- oxygen-vacancy–hydrogen complex near the interface of an amorphous SiO2 film on amorphous InGaZnO4, 5.6 Å from interface 1 on the amorphous SiO2 side: HISS (remark: one site in one model; not checked against measurements) H binding energy at fixed charge state q = +1 (free-atom reference, positive = bound) 4.34 eV, binding energy with respect to atomic H (positive = exothermic binding) at EF = EC of amorphous InGaZnO4 3.92 eV
- N dangling bond (backed by two Si) with added H near the interface of SiO2 on Si3N4, 4.4 Å from interface 1 on the amorphous Si3N4 side: HISS (remark: one site in one model; a lower structure may be missing; not checked against measurements) H binding energy at fixed charge state q = 0 (free-atom reference, positive = bound) 4.97 eV, E_bind of H (isolated-atom reference, positive = stable against loss of the atom), EF at the amorphous Si3N4 VBM 4.54 eV, hydrogen binding energy (positive when bound, relative to the free atom) for a midgap Fermi level in amorphous Si3N4 4.17 eV, binding energy with respect to atomic H (positive = exothermic binding) at EF = EC of amorphous Si3N4 1.53 eV
- oxygen-vacancy–hydrogen complex near the interface of an amorphous Al2O3 film on amorphous In3GaZn2O8, 1.3 Å from interface 1 on the amorphous In3GaZn2O8 side: HISS (remark: one site in one model; a nearby site is lower; a lower state of another sort isn't counted; a lower structure may be missing; the passivant doesn't stay bonded at the defect; not checked against measurements) H binding energy at fixed charge state q = +2 (free-atom reference, positive = bound) 2.15 eV
- an O vacancy with added H near the interface of amorphous Al2O3 on amorphous InGaZn4O7, 0.1 Å into the amorphous Al2O3 from interface 1: HSE (remark: one site in one model; a nearby site is lower; a lower state of another sort isn't counted; a lower structure may be missing; not checked against measurements) binding energy with respect to atomic H (positive = exothermic binding) at EF = EC of amorphous InGaZn4O7 2.68 eV